DFT results

An O atom (bonded to 1 Ga and 2 Zn; 2.70 Å from the defect) at an O vacancy (charge +2; the missing O was bonded to 1 In, 1 Ga and 1 Zn; nearest metals Zn at 2.0 Å, In at 2.3 Å, Ga at 2.5 Å, Zn at 3.1 Å and In at 3.3 Å) in amorphous InGaZnO4 (cooled at 270 K/ps) was studied in r²SCAN (remark: such values missed their lab check; a learned potential made the glass), where its electric quadrupole coupling constant C_Q of the O-17 nucleus equals 5.69 MHz and its asymmetry parameter η of the electric field gradient tensor equals 0.51.
Within r2SCAN+rVV10, the band of the umbrella of CH3 bonded to N (3 modes per cell) at the reacting site after the step N-H* + Hf(NEtMe)4 → N-Hf(NEtMe)3* + HNEtMe on α-cristobalite SiO2(101) with 4.9 NH2 per nm² (1.6 nm² cell) (remark: such values missed their lab check in r2SCAN+rVV10; one of several forms of this termination; the product may have lower forms) is found to have a harmonic band position averaged over modes with intensities as weights of 1435 cm^-1 and a harmonic frequency of the deuterated isotopologue (D replacing H) of 1113 cm^-1.